First-principles data

formula	system	method	remark	E_ads (negative for stable adsorption) [eV]
GaMe3 adsorbed on bare amorphous HfO2	coverage 0.84 per nm², intact	RPBE-D3//r2SCAN+rVV10	not checked against measurements; one small patch, and a learned potential made the glass	-1.30